formula	space group	case	theory	remark	result
β-Si3N4	-	nearest-neighbor H_{i}–V_{N} pair, on N bonded to 3 Si at 1.74 Å on average, magnetization 0 μB per cell at charge 0 and 1 μB per cell at charge -1, not the lowest-energy form at charge 0	HSE06	one charge is never the lowest (negative U)	mass-weighted structural difference ΔQ = (Σ mi ΔR_i²)^½ between charge states 0 and -1 2.64 amu^½ Å; largest atomic displacement between the 0 and -1 charge states 0.63 Å
4H-SiC	#186	nearest-neighbor Cl_{C}–As_{Si} pair, C(h) and Si(h) sites, M = 1 μB (q = +1) and 0 μB (q = 0)	HISS	depends on the cell's size	mass-weighted structural difference ΔQ = (Σ mi ΔR_i²)^½ between charge states +1 and 0 1.02 amu^½ Å; largest atomic displacement between the +1 and 0 charge states 0.13 Å
hafnium zirconium oxide (HfZrO4)	#7	nearest-neighbor H_{i}–Sc_{Hf} pair, total magnetic moment 0 μB for q = 0 and 1 μB for q = -1	r²SCAN	one charge is never the lowest (negative U); one charge would lose its carrier to a band	mass-weighted structural difference ΔQ = (Σ mi ΔR_i²)^½ between charge states 0 and -1 1.77 amu^½ Å; largest atomic displacement between the 0 and -1 charge states 0.38 Å
monoclinic ZrO2	-	Be_{Zr}, net magnetization 0 μB (q = 0), 1 μB (q = -1), metastable geometry for q = 0	HISS	it has rearranged away from the named sites; the same atoms are lower as another defect; one charge is never the lowest (negative U)	mass-weighted structural difference ΔQ = (Σ mi ΔR_i²)^½ between charge states 0 and -1 4.27 amu^½ Å; largest atomic displacement between the 0 and -1 charge states 0.50 Å
rutile SnO2	#136	N_{O}, net magnetization 1 μB (q = +4), 2 μB (q = +3), metastable geometry for q = +4	r²SCAN	it has rearranged away from the named sites; the same atoms are lower as another defect; one charge is never the lowest (negative U); one charge would lose its carrier to a band	mass-weighted structural difference ΔQ = (Σ mi ΔR_i²)^½ between charge states +4 and +3 6.27 amu^½ Å; largest atomic displacement between the +4 and +3 charge states 0.61 Å
Si	-	nearest-neighbor S_{Si}–C_{Si} pair, total magnetic moment 1 μB for q = +1 and 0 μB for q = 0	DD-r2SCAN	-	mass-weighted structural difference ΔQ = (Σ mi ΔR_i²)^½ between charge states +1 and 0 0.81 amu^½ Å; largest atomic displacement between the +1 and 0 charge states 0.06 Å
α-quartz GeO2	-	V_{Ge}, net magnetization 0 μB (q = -2), 1 μB (q = -3), metastable geometry for q = -2	HISS	one charge is never the lowest (negative U); an unsure charge correction	mass-weighted structural difference ΔQ = (Σ mi ΔR_i²)^½ between charge states -2 and -3 20.24 amu^½ Å; largest atomic displacement between the -2 and -3 charge states 1.68 Å
gallium nitride (GaN)	-	nearest-neighbor Mn_{Ga}–Ge_{Ga} pair, total magnetic moment 3 μB for q = +2 and 4 μB for q = +1	r²SCAN	the pair isn't bound at some charges	mass-weighted structural difference ΔQ = (Σ mi ΔR_i²)^½ between charge states +2 and +1 1.36 amu^½ Å; largest atomic displacement between the +2 and +1 charge states 0.14 Å